BaSrTi<sub>2</sub>O<sub>6</sub>(100) [I4mm] [perovskite (110)] on a Sb<sub>2</sub>S<sub>3</sub>(100) [Pnma] substrate by r²SCAN+rVV10 with HSE06 band edges → valence offset (film less substrate) -1.73 eV, conduction offset (film less substrate) -0.205 eV
NbN(10-10) [P-6m2] deposited on KH(100) [Fm-3m], fit 2 by r²SCAN+rVV10 with HSE06 band edges (remark: this method failed a lab check: a barrier's change between two metals on one substrate) → electron barrier 3.93 eV, hole barrier 0.572 eV
Al(100) [Fm-3m]/Ca<sub>3</sub>WO<sub>6</sub>(001) [P2<sub>1</sub>/c] junction by r²SCAN+rVV10 → shortest distance across 1.78 Å, interface dipole 2.65 eV
phosphorene on GaGeTe by HSE06 with r²SCAN's spin-orbit shift → theoretical lower sheet's gap 1.58 eV, theoretical upper sheet's gap 1.55 eV
vertical LaOI/MoSTe heterostructure of monolayers by r²SCAN+rVV10 → binding energy 13.0 meV/Å², spacing 3.94 Å, interface dipole -0.0405 eV
K<sub>3</sub>P(0001) [P6<sub>3</sub>/mmc]/MoSe<sub>2</sub>(0001) [P6<sub>3</sub>/mmc] junction by r²SCAN+rVV10 → work of separation 0.412 J/m², shortest distance across 3.33 Å, interface dipole -2.14 eV
Nd<sub>2</sub>S<sub>3</sub>(101) [Pnma]/Rb<sub>2</sub>Se(110) [Fm-3m] junction by r²SCAN+rVV10 → work of separation 0.639 J/m², shortest distance across 2.92 Å, interface dipole 0.640 eV
Cu(100) [Fm-3m]/Cu<sub>3</sub>TaS<sub>4</sub>(100) [P-43m] junction, fit 2 by r²SCAN+rVV10 → shortest distance across 2.31 Å, interface dipole -0.0246 eV
HfSe<sub>2</sub>(0001) [P-3m1]/MgAl<sub>2</sub>Se<sub>4</sub>(0001) [R-3m] junction by r²SCAN+rVV10 → work of separation 0.265 J/m², shortest distance across 3.88 Å, interface dipole 0.0423 eV
P-3m1 BaMg2As2(0001) on P21 Te2O5(100) by r²SCAN+rVV10 with HSE06 band edges → valence offset (film less substrate) 2.44 eV, conduction offset (film less substrate) 0.679 eV
P42/nmc HgI2(001) on I4/mmm Ca4P2O(001) by r²SCAN+rVV10 → work of separation 0.617 J/m², shortest distance across 3.23 Å, interface dipole 1.56 eV
Ni in Cu by r2SCAN → slope of the stacking-fault energy 2.34 mJ/m² per at.%, stacking-fault energy of the pure metal 51.1 mJ/m², volume added per dissolved atom -1.34 Å³
FeF<sub>2</sub>(101) [P4<sub>2</sub>/mnm] on a BaSb<sub>2</sub>O<sub>6</sub>(11-20) [P-31m] substrate by r²SCAN+rVV10 with HSE06 band edges → valence offset (film less substrate) 3.27 eV, conduction offset (film less substrate) 2.11 eV
MoSi<sub>2</sub>(001) [I4/mmm]/WSi<sub>2</sub>(001) [I4/mmm] junction by r²SCAN+rVV10 → work of separation 5.71 J/m², shortest distance across 2.61 Å, contact potential 0.00116 eV
interface of β-Al<sub>0.75</sub>In<sub>0.5</sub>Ga<sub>0.75</sub>O<sub>3</sub> with β-AlGaO<sub>3</sub> on β-Ga<sub>2</sub>O<sub>3</sub>(001) by a dielectric-dependent hybrid with spin–orbit coupling (remark: this method failed a lab check: barrier for holes) → hole barrier from the first layer into the second 0.241 eV
AlGeTe<sub>3</sub> (space group P-31m) by r2SCAN → bulk modulus 21 GPa
TiAl<sub>3</sub>(101) [I4/mmm]/HfO<sub>2</sub>(111) [Fm-3m] junction, fit 2 by r²SCAN+rVV10 → shortest distance across 1.87 Å, interface dipole 0.955 eV
AgScSe<sub>2</sub>(0001) [P-3m1] on a GaAs(111)A [F-43m] substrate, fit 2 by r²SCAN+rVV10 with HSE06 band edges → valence offset (film less substrate) -0.629 eV, conduction offset (film less substrate) -0.584 eV
Fm-3m ThO2(110) on I-42d CuInS2(110) by r²SCAN+rVV10 with HSE06 band edges → valence offset (film less substrate) -2.78 eV, conduction offset (film less substrate) 2.06 eV
PtSSe on PdSe2 by r²SCAN+rVV10 with HSE06 band edges → electron barrier from the lower sheet into the upper -0.176 eV
interface of AlGaSb (56.25% Al) with InGaSb (6.25% In) on GaSb(110) by HSE06 with spin–orbit coupling → electron barrier from the first layer into the second -0.420 eV, hole barrier from the first layer into the second -0.266 eV, theoretical first layer's gap 1.20 eV, theoretical second layer's gap 0.510 eV
PdCoO<sub>2</sub>(0001) [R-3m]/KZnF<sub>3</sub>(100) [Pm-3m] junction, fit 3 by r²SCAN+rVV10 → shortest distance across 2.12 Å, interface dipole 0.534 eV
interface of In<sub>0.875</sub>Al<sub>0.125</sub>As<sub>0.375</sub>P<sub>0.625</sub> with InAlP (93.75% In) on InP(001) by HSE06 with spin–orbit coupling → electron barrier from the first layer into the second 0.0934 eV, hole barrier from the first layer into the second 0.169 eV, theoretical first layer's gap 1.22 eV, theoretical second layer's gap 1.48 eV
WB(001) [I4<sub>1</sub>/amd]/KAuO<sub>2</sub>(001) [Pmmm] junction by r²SCAN+rVV10 → shortest distance across 3.14 Å, interface dipole 2.89 eV
NiGeTeO<sub>6</sub> (space group P312) by r²SCAN+U → theoretical least direct gap 3.26 eV
a-ZrO<sub>2</sub>/HfLa interface by r2SCAN (remark: a learned potential made the glass; this method failed a lab check: effective work function on HfO₂) → effective work function 3.58 eV
Ti<sub>2</sub>InN(0001) [P6<sub>3</sub>/mmc] deposited on LaAlO<sub>3</sub>(110) [Pm-3m] by r²SCAN+rVV10 with HSE06 band edges (remark: this method failed a lab check: a barrier's change between two metals on one substrate) → electron barrier 0.377 eV, hole barrier 4.49 eV
Fm-3m K2Te(110) on F-43m LiAlGe(110), fit 2 by r²SCAN+rVV10 → work of separation 0.457 J/m², shortest distance across 2.68 Å, interface dipole -1.38 eV
bilayer 3R-MoS2 by r²SCAN+rVV10 → normal stiffness 68.2 GPa/nm, shear stiffness 24.2 GPa/nm, gap between the layers' outermost nuclei 3.11 Å
CaPdF<sub>6</sub>(01-12) [R-3]/Sr<sub>3</sub>V<sub>2</sub>O<sub>8</sub>(0001) [R-3m] junction by r²SCAN+rVV10 → work of separation 0.563 J/m², shortest distance across 2.49 Å, interface dipole 2.40 eV
vertical ZrSe<sub>2</sub>/MoTe<sub>2</sub> heterostructure of monolayers by HSE06 with r²SCAN's spin-orbit shift → theoretical lower sheet's gap 1.37 eV, theoretical upper sheet's gap 1.08 eV
PtTe<sub>2</sub>(0001) [P-3m1]/Mg<sub>3</sub>BN<sub>3</sub>(10-10) [P6<sub>3</sub>/mmc] junction by r²SCAN+rVV10 (remark: this method failed a lab check: work of separation) → work of separation 0.599 J/m²